DFT results

## bare W(110), dichlorobis(cyclopentadienyl)hafnium adsorbed on a full inhibitor layer of butanethiol (bound by BuSH → C4H9* + S* + ½ H2; 2.7 per nm²), 1.48 nm² cell
transition-state theory on rev-vdW-DF2//r2SCAN+rVV10 results
remark: not checked against measurements; with estimated vibrations
Arrhenius activation energy Ea,des for desorption of the intact molecule, T = 250 °C: 0.67 eV
lg(k_des/s⁻¹), molecular desorption, T = 150 °C: 9.6
lg(k_des/s⁻¹), molecular desorption, T = 250 °C: 11.2
lg(k_des/s⁻¹), molecular desorption, T = 350 °C: 12.2

## amorphous SiO2 with 4.1 OH per nm², (cyclopentadienyl)tris(dimethylamido)hafnium adsorbed on a full inhibitor layer of butanoic acid (bound by nPrCOOH + OH* → C4H7O2* + H2O; 3.4 per nm²), 1.45 nm² cell
transition-state theory on HSE06-D3(BJ)//r2SCAN+rVV10 results
remark: not checked against measurements; one patch of a glass that a learned potential made; the slab has a lower form; with estimated vibrations
Arrhenius activation energy Ea,des for desorption of the intact molecule, T = 250 °C: 0.78 eV
lg(k_des/s⁻¹), molecular desorption, T = 150 °C: 9.8
lg(k_des/s⁻¹), molecular desorption, T = 250 °C: 11.6
lg(k_des/s⁻¹), molecular desorption, T = 350 °C: 12.8

## non-crystalline Si3N4 with 4.3 surface NH2 and 4.3 surface NH per square nanometer, HfCl4 adsorbed on a full inhibitor layer of 1,2-ethanedithiol (bound by ethanedithiol + NH2* → C2H5S2* + NH3; 3.4 per nm²), less one molecule per cell,, 1.16 nm² cell
transition-state theory on r2SCAN+rVV10 results
remark: not checked against measurements; one patch of a glass that a learned potential made; the reference layer relaxed to a lower form; the slab has a lower form; with estimated vibrations
Arrhenius activation energy Ea,des for desorption of the intact molecule, T = 250 °C: 1.16 eV
log10 of the attempt frequency for molecular desorption in s⁻¹ at 250 °C: 17.4
lg(k_des/s⁻¹), molecular desorption, T = 150 °C: 3.5
lg(k_des/s⁻¹), molecular desorption, T = 250 °C: 6.2
lg(k_des/s⁻¹), molecular desorption, T = 350 °C: 8.0

## amorphous Al2O3 with 7.2 OH per 100 Å² of surface, (1,3-cyclohexadiene)(p-cymene)ruthenium adsorbed, 1.11 nm² cell
transition-state theory on r2SCAN+rVV10 results
remark: not checked against measurements; includes a surface proton's move; one patch of a glass that a learned potential made; the slab has a lower form
Arrhenius activation energy Ea,des for desorption of the intact molecule, T = 250 °C: 1.16 eV
log10 of the attempt frequency for molecular desorption in s⁻¹ at 250 °C: 18.5
lg(k_des/s⁻¹), molecular desorption, T = 150 °C: 4.6
lg(k_des/s⁻¹), molecular desorption, T = 250 °C: 7.3
lg(k_des/s⁻¹), molecular desorption, T = 350 °C: 9.1
lg(k_des/s⁻¹), molecular desorption, T = 450 °C: 10.4

## bare Ru(0001), (cyclopentadienyl)tris(dimethylamido)hafnium adsorbed on a full inhibitor layer of thiophene (bound by thiophene → C4H4S*; 2.5 per nm²), less one molecule per cell,, 1.57 nm² cell
transition-state theory on r2SCAN+rVV10 results
remark: not checked against measurements; with estimated vibrations
Arrhenius activation energy Ea,des for desorption of the intact molecule, T = 250 °C: 1.37 eV
log10 of the attempt frequency for molecular desorption in s⁻¹ at 250 °C: 23.9
lg(k_des/s⁻¹), molecular desorption, T = 150 °C: 7.5
lg(k_des/s⁻¹), molecular desorption, T = 250 °C: 10.7
lg(k_des/s⁻¹), molecular desorption, T = 350 °C: 12.8

## amorphous HfO2 with 6.7 OH per nm², methoxo(methyl)bis(methylcyclopentadienyl)hafnium adsorbed, 1.19 nm² cell
transition-state theory on rev-vdW-DF2//r2SCAN+rVV10 results
remark: not checked against measurements; one patch of a glass that a learned potential made
Arrhenius activation energy Ea,des for desorption of the intact molecule, T = 250 °C: 1.21 eV
lg(k_des/s⁻¹), molecular desorption, T = 150 °C: 4.9
lg(k_des/s⁻¹), molecular desorption, T = 250 °C: 7.7
lg(k_des/s⁻¹), molecular desorption, T = 350 °C: 9.5
lg(k_des/s⁻¹), molecular desorption, T = 450 °C: 10.9

## Mo(110) (clean surface), Mo(CO)6 adsorbed on a full inhibitor layer of HCOOH (bound by HCOOH → CHO2* + ½ H2; 7.2 per nm²), less one molecule per cell,, 1.54 nm² cell
transition-state theory on optB88-vdW//r2SCAN+rVV10 results
remark: not checked against measurements; with estimated vibrations
Arrhenius activation energy Ea,des for desorption of the intact molecule, T = 250 °C: 0.94 eV
lg(k_des/s⁻¹), molecular desorption, T = 150 °C: 7.9
lg(k_des/s⁻¹), molecular desorption, T = 250 °C: 10.1
lg(k_des/s⁻¹), molecular desorption, T = 350 °C: 11.5